First-principles data

bare Ta(110), C atom (in C2H5Al; bonded to 2 H and Al, and to 3 Ta of the surface) of reacted AlMe3 (split into C2H5Al (on Ta), H (on Ta) and CH3 (on Ta)), coverage 0.81 per nm²
functional: RPBE ΔSCF on r2SCAN+rVV10 geometries
remark: not checked against measurements; other products may be lower
core-level C 1s binding-energy shift (relative to C bonded to 3 H and Al in gaseous AlMe3, after adding the adsorbate-free surface's work function): -1.27 eV

bare Ru(0001), C atom (bonded to H and 2 C, and to 3 Ru of the surface) of intact adsorbed HfCp2Me2, coverage 0.99 per nm²
functional: r2SCAN ΔSCF on r2SCAN+rVV10 geometries
remark: not checked against measurements; partly dissociated, with a bond stretched by over 18%
core-level C 1s binding-energy shift (relative to C bonded to H, 2 C and Hf in gaseous HfCp2Me2, after adding the adsorbate-free surface's work function): -0.21 eV
initial-state part of the C 1s shift (relative to C bonded to H, 2 C and Hf in gaseous HfCp2Me2, after adding the adsorbate-free surface's work function): 2.47 eV
final-state (screening) part of the C 1s shift (relative to C bonded to H, 2 C and Hf in gaseous HfCp2Me2, after adding the adsorbate-free surface's work function): -2.68 eV

dehydrated amorphous SiO2 with strained, exposed Si sites and 1.4 free OH/nm², C atom (bonded to H, 2 C and Ru; one of 9 alike) of intact adsorbed (benzene)(1,3-cyclohexadiene)ruthenium, 0.69 nm⁻² coverage
functional: r2SCAN ΔSCF on r2SCAN+rVV10 geometries
remark: not checked against measurements; one small patch, and a learned potential made the glass; the surface is metastable, as it has a lower form
core-level C 1s binding-energy shift (relative to C bonded to H, 2 C and Ru in gaseous Ru(C6H6)(chd), a mean over 9 such atoms): 2.11 eV
initial-state part of the C 1s shift (relative to C bonded to H, 2 C and Ru in gaseous Ru(C6H6)(chd), a mean over 9 such atoms): 2.65 eV
final-state (screening) part of the C 1s shift (relative to C bonded to H, 2 C and Ru in gaseous Ru(C6H6)(chd), a mean over 9 such atoms): -0.54 eV

bare (110)-oriented surface of rutile-structured TiO2, C atom (in C6H14N; bonded to H, N and 2 C; one of 2 alike) of the adsorbed product of the step SiH3(NiPr2) → SiH3* + NiPr2*, 0.87 nm⁻² coverage
functional: r2SCAN ΔSCF on r2SCAN+rVV10 geometries
remark: not checked against measurements; the product may have lower forms
core-level C 1s binding-energy shift (relative to C bonded to H, N and 2 C in gaseous SiH3(NiPr2)): -0.15 eV
initial-state part of the C 1s shift (relative to C bonded to H, N and 2 C in gaseous SiH3(NiPr2)): 1.21 eV
final-state (screening) part of the C 1s shift (relative to C bonded to H, N and 2 C in gaseous SiH3(NiPr2)): -1.36 eV

adsorbate-free Co(0001), C atom (bonded to H and 2 C; one of 2 alike) of intact adsorbed CoCp2, 1.19 nm⁻² coverage
functional: RPBE ΔSCF on r2SCAN+rVV10 geometries
remark: not checked against measurements; partly dissociated, with a bond stretched by over 18%; at best metastable, as a reacted form is lower
core-level C 1s binding-energy shift (relative to C bonded to 4 H in gaseous CH4, after adding the adsorbate-free surface's work function): -2.04 eV

clean (110) surface of InAs, C atom (in C2H6Al; bonded to 3 H and Al; C-Al 1.98 Å) of the adsorbed product of the step AlMe3 → AlMe2* + Me*, 0.64 nm⁻² coverage
functional: PBEsol ΔSCF on r2SCAN+rVV10 geometries
remark: not checked against measurements; the product may have lower forms
core-level C 1s binding-energy shift (relative to C bonded to 3 H and Al in gaseous AlMe3): -1.22 eV

GaN(10-10) with 1 ML of NH2 on Ga and 1 ML of H on N (1 ML = one per top-layer atom of that element), C atom (in C2H3O2, which has no bond to the surface; bonded to 3 H and C) of reacted acetic acid (split into C2H3O2 (with no bond to the surface) and H (on N)), 1.01 nm⁻² coverage
functional: PBEsol ΔSCF on r2SCAN+rVV10 geometries
remark: not checked against measurements; other products may be lower
core-level C 1s binding-energy shift (relative to C bonded to 3 H and C in gaseous AcOH): -2.42 eV

chlorinated α-Al2O3(0001) slab with a terminal Cl density of 5.1 nm⁻² and a bridging OH density of 5.1 nm⁻², C atom (in C9H21O3Ti; bonded to 3 H and C; one of 6 alike) of the adsorbed product of the step O-H* + Ti(OiPr)4 → O-Ti(OiPr)3* + iPrOH, 0.73 nm⁻² coverage
functional: PBEsol ΔSCF on r2SCAN+rVV10 geometries
remark: not checked against measurements; the product may have lower forms
core-level C 1s binding-energy shift (relative to C bonded to 3 H and C in gaseous Ti(OiPr)4): 0.94 eV

cubic C (space group Fd-3m, #227), O-S pair (O_C–S_C), charge +2, atom: C with 3 C at 1.51 to 1.54 Å and 1 O at 1.52 Å, 1.5 Å from the defect
functional: HSE06 ΔSCF on r2SCAN geometries
remark: such values missed their lab check; one k-point can split like atoms by about 0.3 eV
core-level C 1s binding-energy shift (relative to the perfect crystal): 3.70 eV

Mo(110), with half a layer of O in threefold hollows (2×1), C atom (in C12H10Co2O6; bonded to O and Co; one of 5 alike) of reacted dicobalt hexacarbonyl tert-butylacetylene (rearranged), coverage 0.55 per nm²
functional: PBEsol ΔSCF on r2SCAN+rVV10 geometries
remark: not checked against measurements; other products may be lower
core-level C 1s binding-energy shift (relative to C bonded to O and Co in gaseous CCTBA, a mean over 6 such atoms, after adding the adsorbate-free surface's work function): -1.36 eV

bare Ir(111), C atom (bonded to 3 H and Al; C-Al 1.98 Å) of intact adsorbed AlHMe2, coverage 0.98 per nm²
functional: PBEsol ΔSCF on r2SCAN+rVV10 geometries
remark: not checked against measurements; at best metastable, as a reacted form is lower
core-level C 1s binding-energy shift (relative to C bonded to 3 H and Al in gaseous AlHMe2, after adding the adsorbate-free surface's work function): -1.05 eV

monoclinic ZrO2(-111) hydroxylated to 4.5 bridged OH groups/nm², C atom (bonded to 3 H and In, and to Zr of the surface) of intact adsorbed InMe3, 0.75 nm⁻² coverage
functional: r2SCAN ΔSCF on r2SCAN+rVV10 geometries
remark: not checked against measurements; a bond of the surface opens
core-level C 1s binding-energy shift (relative to C bonded to 3 H and In in gaseous InMe3): -1.26 eV
initial-state part of the C 1s shift (relative to C bonded to 3 H and In in gaseous InMe3): 0.07 eV
final-state (screening) part of the C 1s shift (relative to C bonded to 3 H and In in gaseous InMe3): -1.33 eV

β-Si3N4(0001) surface with 6.0 OH and 6.0 NH groups per nm², C atom (bonded to 3 H and In; one of 3 alike) of intact adsorbed InMe3, 0.67 nm⁻² coverage
functional: r2SCAN ΔSCF on r2SCAN+rVV10 geometries
remark: not checked against measurements; the surface is metastable, as it has a lower form
core-level C 1s binding-energy shift (relative to C bonded to 3 H and In in gaseous InMe3): -0.60 eV
initial-state part of the C 1s shift (relative to C bonded to 3 H and In in gaseous InMe3): 0.31 eV
final-state (screening) part of the C 1s shift (relative to C bonded to 3 H and In in gaseous InMe3): -0.91 eV

fluorinated wurtzite ZnO(10-10) with 11.9 F per nm², C atom (bonded to 3 H and C; one of 2 alike) of intact adsorbed iPrOH, 0.75 nm⁻² coverage
functional: HSE06 ΔSCF on r2SCAN+rVV10 geometries
remark: not checked against measurements; the surface is metastable, as it has a lower form; a bond of the surface opens
core-level C 1s binding-energy shift (relative to C bonded to 3 H and C in gaseous iPrOH, a mean over 2 such atoms): 0.54 eV

hydrogen-passivated Si(111) surface with one H per outermost Si atom, C atom (in C2H2F3O2; bonded to 3 F and C) of reacted CF3COOH (turned into C2H2F3O2 (with H from the slab, on Si)), 0.87 nm⁻² coverage
functional: r2SCAN ΔSCF on r2SCAN+rVV10 geometries
remark: not checked against measurements; other products may be lower
core-level C 1s binding-energy shift (relative to C bonded to 3 F and C in gaseous CF3COOH): -2.10 eV
initial-state part of the C 1s shift (relative to C bonded to 3 F and C in gaseous CF3COOH): -0.71 eV
final-state (screening) part of the C 1s shift (relative to C bonded to 3 F and C in gaseous CF3COOH): -1.39 eV

fluorinated monoclinic HfO2(-111) surface (18.3 F/nm²), C atom (bonded to H, N and 2 C; one of 2 alike) of intact adsorbed SiH3(NiPr2), 0.76 nm⁻² coverage
functional: r2SCAN ΔSCF on r2SCAN+rVV10 geometries
remark: not checked against measurements; the surface is metastable, as it has a lower form; a bond of the surface opens
core-level C 1s binding-energy shift (relative to C bonded to H, N and 2 C in gaseous SiH3(NiPr2)): 0.01 eV
initial-state part of the C 1s shift (relative to C bonded to H, N and 2 C in gaseous SiH3(NiPr2)): 0.83 eV
final-state (screening) part of the C 1s shift (relative to C bonded to H, N and 2 C in gaseous SiH3(NiPr2)): -0.82 eV